* C5H9NO5Rh in P-1: r2SCAN+rVV10 N 2p orbital occupancy per atom 2.9, DOS-weighted average of E − E<sub>VBM</sub> over occupied N 2p states -5.63 eV, H 1s orbital occupancy per atom 0.7, DOS-weighted average of E − E<sub>VBM</sub> over occupied H 1s states -6.62 eV, Rh 4d orbital occupancy per atom 7.6, DOS-weighted average of E − E<sub>VBM</sub> over occupied Rh 4d states -1.74 eV
* AgPu(PO<sub>4</sub>)<sub>2</sub> in P-1: r2SCAN+U Ag 4d orbital occupancy per atom 9.4, DOS-weighted average of E − E<sub>VBM</sub> over occupied Ag 4d states -2.91 eV, Pu 6d orbital occupancy per atom 1.3, DOS-weighted average of E − E<sub>VBM</sub> over occupied Pu 6d states -4.41 eV, Pu 5f orbital occupancy per atom 4.7, DOS-weighted average of E − E<sub>VBM</sub> over occupied Pu 5f states -1.75 eV
* C<sub>11</sub>H<sub>13</sub>N<sub>2</sub>O<sub>2</sub>PS in P-1: r2SCAN+rVV10 O 2p orbital occupancy per atom 4.6, DOS-weighted average of E − E<sub>VBM</sub> over occupied O 2p states -3.97 eV, N 2p orbital occupancy per atom 3.7, DOS-weighted average of E − E<sub>VBM</sub> over occupied N 2p states -5.40 eV, S 3p orbital occupancy per atom 4.6, DOS-weighted average of E − E<sub>VBM</sub> over occupied S 3p states -1.42 eV
* PbAc<sub>3</sub>Ga<sub>5</sub>O<sub>14</sub> in P321: DFT-r2SCAN Ga 4p orbital occupancy per atom 0.8, DOS-weighted average of E − E<sub>VBM</sub> over occupied Ga 4p states -2.78 eV, Ac 6d orbital occupancy per atom 1.0, DOS-weighted average of E − E<sub>VBM</sub> over occupied Ac 6d states -2.13 eV, Ac 5f orbital occupancy per atom 0.4, DOS-weighted average of E − E<sub>VBM</sub> over occupied Ac 5f states -1.83 eV
* Mg<sub>4</sub>CuAu<sub>2</sub> in R-3m: DFT-r2SCAN Cu 3d orbital occupancy per atom 9.9, normalized first moment of the occupied Cu 3d projected density of states about E<sub>F</sub> -3.03 eV, Au 5d orbital occupancy per atom 9.8, normalized first moment of the occupied Au 5d projected density of states about E<sub>F</sub> -5.30 eV
* YPd<sub>3</sub>Al<sub>2</sub> in P6/mmm: DFT-r2SCAN Y 4d orbital occupancy per atom 1.9, normalized first moment of the occupied Y 4d projected density of states about E<sub>F</sub> -2.54 eV, Pd 4d orbital occupancy per atom 9.3, normalized first moment of the occupied Pd 4d projected density of states about E<sub>F</sub> -3.83 eV, Al 3p orbital occupancy per atom 2.2, normalized first moment of the occupied Al 3p projected density of states about E<sub>F</sub> -3.53 eV
* Y<sub>4</sub>PdGa<sub>12</sub> in Im-3m: DFT-r2SCAN Y 4d orbital occupancy per atom 2.3, normalized first moment of the occupied Y 4d projected density of states about E<sub>F</sub> -2.72 eV, Pd 4d orbital occupancy per atom 9.2, normalized first moment of the occupied Pd 4d projected density of states about E<sub>F</sub> -3.91 eV, Ga 4s orbital occupancy per atom 1.1, normalized first moment of the occupied Ga 4s projected density of states about E<sub>F</sub> -6.41 eV
* PtAlSi in F-43m: DFT-r2SCAN Pt 5d orbital occupancy per atom 9.0, normalized first moment of the occupied Pt 5d projected density of states about E<sub>F</sub> -4.76 eV, Al 3p orbital occupancy per atom 2.0, normalized first moment of the occupied Al 3p projected density of states about E<sub>F</sub> -4.57 eV, Si 3p orbital occupancy per atom 2.8, normalized first moment of the occupied Si 3p projected density of states about E<sub>F</sub> -4.07 eV
* La3Cu2Au3 in Cmcm: DFT-r2SCAN La 5d orbital occupancy per atom 2.3, normalized first moment of the occupied La 5d projected density of states about E<sub>F</sub> -2.36 eV, La 4f orbital occupancy per atom 0.2, normalized first moment of the occupied La 4f projected density of states about E<sub>F</sub> -2.23 eV, Cu 3d orbital occupancy per atom 9.7, normalized first moment of the occupied Cu 3d projected density of states about E<sub>F</sub> -2.87 eV
* NbNi<sub>2</sub>Pt<sub>8</sub> in C2/m: DFT-r2SCAN Nb 4d orbital occupancy per atom 4.0, normalized first moment of the occupied Nb 4d projected density of states about E<sub>F</sub> -3.78 eV, Ni 3d orbital occupancy per atom 8.7, normalized first moment of the occupied Ni 3d projected density of states about E<sub>F</sub> -2.04 eV, Pt 5d orbital occupancy per atom 8.9, normalized first moment of the occupied Pt 5d projected density of states about E<sub>F</sub> -3.65 eV
* TlPt<sub>2</sub>S<sub>3</sub> in R-3m: r2SCAN+rVV10 Tl 6s orbital occupancy per atom 1.9, DOS-weighted average of E − E<sub>VBM</sub> over occupied Tl 6s states -4.57 eV, Tl 6p orbital occupancy per atom 1.0, Pt 5d orbital occupancy per atom 8.5, DOS-weighted average of E − E<sub>VBM</sub> over occupied Pt 5d states -3.11 eV, S 3p orbital occupancy per atom 4.4
* K2CaMg5Si8O22(OH)2 in C2: DFT-r2SCAN O 2p orbital occupancy per atom 5.3, DOS-weighted average of E − E<sub>VBM</sub> over occupied O 2p states -2.87 eV
* Sc3AsOS in P21/m: DFT-r2SCAN Sc 3d orbital occupancy per atom 1.7, normalized first moment of the occupied Sc 3d projected density of states about E<sub>F</sub> -3.48 eV, As 4s orbital occupancy per atom 1.6, normalized first moment of the occupied As 4s projected density of states about E<sub>F</sub> -11.69 eV, As 4p orbital occupancy per atom 4.1, normalized first moment of the occupied As 4p projected density of states about E<sub>F</sub> -3.47 eV
* Na<sub>4</sub>Ga<sub>3</sub>Si<sub>3</sub>O<sub>12</sub>Br in P-43n: DFT-r2SCAN O 2p orbital occupancy per atom 5.1, DOS-weighted average of E − E<sub>VBM</sub> over occupied O 2p states -1.97 eV, Br 4p orbital occupancy per atom 5.7, DOS-weighted average of E − E<sub>VBM</sub> over occupied Br 4p states -0.09 eV
* DyPd2In in Fm-3m: DFT-r2SCAN Dy 5d orbital occupancy per atom 2.0, normalized first moment of the occupied Dy 5d projected density of states about E<sub>F</sub> -2.83 eV, Pd 4d orbital occupancy per atom 9.3, normalized first moment of the occupied Pd 4d projected density of states about E<sub>F</sub> -3.20 eV, In 5s orbital occupancy per atom 1.1, normalized first moment of the occupied In 5s projected density of states about E<sub>F</sub> -6.01 eV
* LiBaInSb<sub>2</sub> in I-4m2: r2SCAN+rVV10 Ba 5p orbital occupancy per atom 6.0, DOS-weighted average of E − E<sub>VBM</sub> over occupied Ba 5p states -14.40 eV, In 5s orbital occupancy per atom 1.1, DOS-weighted average of E − E<sub>VBM</sub> over occupied In 5s states -6.49 eV, In 5p orbital occupancy per atom 2.1, Sb 5s orbital occupancy per atom 1.7